DFT results

Task: estimate the r2SCAN+U result for CdCo3P8O24 (C2).
Answer: zz component of the Cd electric-field-gradient tensor in its principal axis system 4.41 ×10²¹ V/m² and EFG asymmetry (Cd) 0.22

Task: estimate the r2SCAN result for Cu10ScLa (Pmmm, no. 47).
Answer: imaginary part of the interband dielectric function at 3 eV 12 and imaginary part of the interband dielectric function at 5 eV 6.3